First-principles data

When the gas-phase dissociative ionization e⁻ + CF2=CFCH=CH2 → CH2CCFCF2 + H⁺ + 2 e⁻ (parent molecule: 1,1,2-trifluoro-1,3-butadiene) is calculated with B2GP-PLYP-D3(BJ)//ωB97X-D3(BJ) (remark: this method's mean absolute error is over its lab check's limit), the thermochemical threshold energy at 0 K is 18.04 eV.

When monolayer MoS2 on a polar monolayer of α-In2Se3 (√7×√7 on 2×2 cells, rotated by 19°, the polar layer strained to fit, the polar layer's dipole towards MoS2, which lies on its fourfold side) is calculated with r²SCAN+rVV10 (remark: not checked against measurements), the interlayer binding energy is 13.99 meV/Å², the interlayer spacing between the facing atomic planes is 3.380 Å, the electrostatic potential step (vacuum above minus below) is 1.231 V and the electron transfer from the polar layer to MoS2 is 0.96 ×10¹² cm⁻².

We ran DFT-r2SCAN on an O atom (bonded to 4 In; 3.62 Å from the defect) at an O vacancy (charge +2; the missing O was bonded to 3 In and 1 Ga; nearest metals In at 2.2 Å, Ga at 2.3 Å, In at 2.3 Å, In at 2.8 Å and Ga at 3.1 Å) in amorphous InGaO_x (In/Ga = 3/1) (remark: not checked against measurements; a learned potential made the glass; without the cell's charged background, about 0.2 eV higher per unit of positive charge; with the core hole its sign may differ) and found that its initial-state O 1s binding-energy shift (relative to its element's mean in the defect-free film) is 0.49 eV and its initial-state O 1s binding-energy shift (relative to the same atom without the defect) is 0.14 eV.

We ran rev-vdW-DF2 on Ti(HF)(NH)F adsorbed on N/Ti-terminated TiN(100) (remark: some starts fell apart, so it may be short-lived) and found that its Ti-N bond length within the adsorbate is 1.83 Å and its N-H bond length within the adsorbate is 1.02 Å.

We ran DFT-r2SCAN on the Σ5 (001) twist grain boundary in C11b WSi2 (remark: not checked against measurements; a lower structure may exist; the cut leaves faces that lie above the crystal's plain ones) and found that its work of separation is 3.30 J/m².

When H2 adsorbed on amorphous MoO3 with 4.1 OH per nm² (a model of molybdenum's native oxide), carrying the product of Mo(CO)6 → Mo(CO)5* + CO (1.46 nm² of surface per supercell) is calculated with transition-state theory on optB88-vdW//r²SCAN+rVV10 (remark: not checked against measurements; one patch of a glass that a learned potential made; the precursor's own reaction is doubtful), the log10 of the rate constant of molecular desorption in s⁻¹ (150 °C) is 12.7, the log10 of the rate constant of molecular desorption in s⁻¹ (250 °C) is 12.8, the log10 of the rate constant of molecular desorption in s⁻¹ (350 °C) is 12.9 and the log10 of the rate constant of molecular desorption in s⁻¹ (450 °C) is 12.9.

We ran DFT-HSE06 on an O vacancy near the interface of orthorhombic Hf0.5Zr0.5O2(100) on amorphous SiO2 (1.9 Å into the amorphous SiO2 from interface 1, at a site bonded to 2 Si) (remark: one site in one model; the defect moves or rebonds away from this site; a nearby site is lower; a lower state of another sort isn't counted; not converged with the cell's size; this method missed its lab check; includes rebonding) and found that its mass-weighted displacement ΔQ between the charge states (+2/0) is 28.3 amu^½ Å.

We ran DFT-HSE06 on a N interstitial in IGZO (InGaZnO₄) in P2/m (Ga and Zn ordered in rows, charge +2, spin 1/2, about Cs symmetry, nucleus: O with 1 N at 1.33 Å, 1 Ga at 2.09 Å and 2 In at 2.37 to 2.39 Å, 1.33 Å from the atom with the most spin) and found that its net p spin on the atom (in its PAW sphere) is 0.126 electrons.